First-principles data

SiH<sub>3</sub>SiH<sub>2</sub> adsorbed on the Rh(111) surface precovered with 9.9 × 10^14 F atoms/cm², simulation cell of 1.01 nm² in the surface plane by optB88-vdW//rev-vdW-DF2 (remark: the same calculation in rev-vdW-DF2 missed its lab check on clean surfaces) -> formation energy referenced to gas-phase SiH<sub>4</sub> and H<sub>2</sub> -2.14 eV
CH<sub>3</sub>O adsorbed on the Mo(321) surface precovered with 10.8 × 10^14 F atoms/cm², simulation cell of 1.11 nm² in the surface plane by r2SCAN+rVV10//rev-vdW-DF2 (remark: the same calculation in rev-vdW-DF2 missed its lab check on clean surfaces) -> formation energy taking CH<sub>4</sub>(g), H<sub>2</sub>O(g) and H<sub>2</sub>(g) as reference states -0.14 eV, change in E<sub>ads</sub> with respect to the pristine surface (positive = less strongly bound) 0.75 eV
CN adsorbate on RuSi(110) in the CsCl structure, terminated by both Ru and Si, carrying 14.4 preadsorbed Si per nm², simulation cell of 0.97 nm² in the surface plane by r2SCAN+rVV10//rev-vdW-DF2 (remark: the same calculation in rev-vdW-DF2 missed its lab check on clean surfaces; the surface itself rearranges; an adsorbed state may be short-lived) -> formation energy taking CH<sub>4</sub>(g), NH<sub>3</sub>(g) and H<sub>2</sub>(g) as reference states 3.02 eV, change in E<sub>ads</sub> with respect to the pristine surface (positive = less strongly bound) 0.08 eV
H_i in the interfacial region of HfO<sub>2</sub> on Si(001), 0.8 Å into the amorphous HfO2 from interface 2, the lower (001) face of Si against HfO2, bonded to 1 O at charge +1, bonded to 2 Hf at charge -1, Fermi level at the VBM of Si, against H2 molecules by r2SCAN meta-GGA (remark: one site in one model; not checked against measurements) -> formation energy of the defect with charge q = +1 -0.34 eV
BF<sub>2</sub> adsorbed on the Ir(100) surface by rev-vdW-DF2 (remark: this method missed its lab check) -> formation energy taking HF(g), BH<sub>3</sub>(g) and H<sub>2</sub>(g) as reference states -3.88 eV
extra oxygen atom in an interstitial position near the SiO<sub>2</sub>/SiC(11-20) boundary (4H polytype), on the amorphous SiO<sub>2</sub> side of interface 2 at 1.0 Å, 2 Si neighbours in the +2 state and 2 Si in the -2 state, Fermi level at the valence-band maximum of 4H-SiC, isolated O<sub>2</sub> molecules as reservoir by r2SCAN meta-GGA (remark: one site in one model; not checked against measurements) -> formation energy of the defect with charge q = 0 -0.90 eV
CH<sub>2</sub>C(O)CHCCH adsorbed on (110)-oriented, Al/Ir-terminated IrAl after predeposition of 11.7 Al atoms per nm², simulation cell of 1.02 nm² in the surface plane by rev-vdW-DF2 (remark: this method missed its lab check on clean surfaces; the surface itself rearranges) -> formation energy taking CH<sub>4</sub>(g), H<sub>2</sub>O(g) and H<sub>2</sub>(g) as reference states 4.25 eV, change in E<sub>ads</sub> with respect to the pristine surface (positive = less strongly bound) -0.81 eV
atomic O adsorbed on Si-terminated Mo<sub>3</sub>Si(110) precovered with 14.8 O per nm², simulation cell of 1.35 nm² in the surface plane by RPBE//rev-vdW-DF2 (remark: the same calculation in rev-vdW-DF2 missed its lab check on clean surfaces; the surface itself rearranges; the layer rearranges into a higher form than its reference, and a lower one may exist; the layer has a lower arrangement that the search missed) -> formation energy referenced to gas-phase H<sub>2</sub>O and H<sub>2</sub> 0.00 eV, change in E<sub>ads</sub> with respect to the pristine surface (positive = less strongly bound) 0.26 eV
V_Si near the interface of SiO<sub>2</sub> on a strain-relaxed Si<sub>0.5</sub>Ge<sub>0.5</sub>(001) substrate, Si<sub>0.5</sub>Ge<sub>0.5</sub> side, 4.9 Å from interface 2, Ge_2Si_2 site, E<sub>F</sub> at Si<sub>0.5</sub>Ge<sub>0.5</sub> VBM, Si chemical potential from Si by HSE06 hybrid DFT (remark: one site in one model; a nearby site is lower; a lower state of another sort isn't counted; not checked against measurements) -> formation energy of the defect with charge q = -1 3.36 eV
H* on Al-terminated RuAl(100) pre-covered with 14.9 Al nm⁻², simulation cell of 1.07 nm² in the surface plane by optB88-vdW//rev-vdW-DF2 (remark: the same calculation in rev-vdW-DF2 missed its lab check on clean surfaces; the layer is metastable) -> formation energy E<sub>f</sub> with respect to gaseous H<sub>2</sub> -0.17 eV, change in E<sub>ads</sub> with respect to the pristine surface (positive = less strongly bound) 0.07 eV
rhodium aluminide (Pm-3m, no. 221), neutral aluminum vacancy (V<sub>Al</sub>), chemical potentials bounded by the elemental phases or spontaneous vacancy formation, competing compounds not considered by r2SCAN meta-GGA (remark: not checked against measurements) -> formation energy under Rh-rich conditions 0.00 eV, formation energy under Al-rich conditions 1.78 eV
O-site F dopant in a-InGaZnO<sub>4</sub>, O site, original bond lengths 1.83 Å (Ga), 1.93 Å (Zn), 1.96 Å (Zn), Fermi energy at the CBM, relative to ½F<sub>2</sub> and ½O<sub>2</sub> by r2SCAN meta-GGA (remark: a learned potential made the glass; not checked against measurements; one site in one model; includes a lasting rearrangement of the glass) -> formation energy at charge +1 -1.68 eV
HfNF<sub>3</sub> on the Hf/N-terminated (100) surface of HfN by rev-vdW-DF2 (remark: this method missed its lab check) -> formation energy taking Hf(s), HF(g), NH<sub>3</sub>(g) and H<sub>2</sub>(g) as the reference states -8.26 eV
Zn on Hf's site near the interface of amorphous HfO2 on amorphous InGa3Zn2O8, 5.6 Å into the amorphous HfO2 from interface 2, at a site bonded to 7 O, Fermi level at the VBM of amorphous InGa3Zn2O8, against hcp Zn and hcp Hf by r2SCAN meta-GGA (remark: one site in one model; includes a wider rearrangement of the stack; not checked against measurements) -> formation energy of the defect with charge q = -2 10.04 eV
atomic H adsorbed on Si-terminated MnP-type RhSi(011) (axes b < a < c) precovered with 4.4 CH2CHCH2 per nm², 1.58 nm² cell by rev-vdW-DF2 (remark: this method missed its lab check on clean surfaces) -> formation energy E<sub>f</sub> with respect to gaseous H<sub>2</sub> -0.41 eV, change in E<sub>ads</sub> with respect to the pristine surface (positive = less strongly bound) -0.12 eV
SiF3 adsorbed on Si-terminated PtSi(011) (axes b < a < c) precovered with 10.1 Si per nm², 1.58 nm² cell by rev-vdW-DF2 (remark: this method missed its lab check on clean surfaces) -> formation energy taking HF(g), SiH<sub>4</sub>(g) and H<sub>2</sub>(g) as reference states -4.43 eV, change in E<sub>ads</sub> with respect to the pristine surface (positive = less strongly bound) 0.24 eV